| compound | symmetry | theory | remark | result |
|---|---|---|---|---|
| Cr1 Fe5 V6 | Immm, no. 71 | r²SCAN | - | states at the Fermi level per eV per atom of its element (V 3d) 0.73; states at the Fermi level per eV per atom of its element (Cr 3d) 0.35; states at the Fermi level per eV per atom of its element (Fe 3d) 0.39 |
| C15H12N6OPbS2 | P-1, no. 2 | r²SCAN+rVV10 | - | bulk over shear modulus 3.00; longitudinal sound speed 3.11 km/s; transverse sound speed 1.49 km/s; mean sound speed 1.68 km/s; Debye temperature 221 K; minimum lattice thermal conductivity 0.66 W/(m K) |
| B1 Br3 Cs1 | Pnnm, no. 58 | HSE | - | calculated least direct gap 5.41 eV; calculated band gap with spin-orbit coupling 5.29 eV |
| Cs2TeBr2F4 | I4/mmm | r²SCAN+rVV10 shifted to the HSE06 gap | - | refractive index at long wavelengths 1.78; electronic permittivity 3.17; refractive index at 589 nm 1.90; birefringence at long wavelengths 0.467; birefringence at 589 nm 0.698; onset of direct absorption at 1 per μm 3.23 eV |
| F11 Fe1 Sn2 | Ibam, no. 72 | r²SCAN+U | - | distance to the next valence band of its spin 0.01 eV |
| Cu3Ag | C2/m | r²SCAN | - | resistivity times mean free path along worst axis 8.34 ×10⁻¹⁶ Ω m² |
| Ni2 P2 Zr1 | P-3m1, no. 164 | r²SCAN | metallic, and in good metals electrons carry most of the heat | electronic thermal conductivity by Wiedemann Franz at 300 K 38 W/(m K); bulk over shear modulus 2.15; longitudinal sound speed 6.61 km/s; transverse sound speed 3.55 km/s; mean sound speed 3.96 km/s; Debye temperature 486 K; minimum lattice thermal conductivity 1.3 W/(m K) |
| Ac1 Ag2 Ge2 | I4/mmm, no. 139 | r²SCAN | - | states at the Fermi level 0.25 per eV per atom |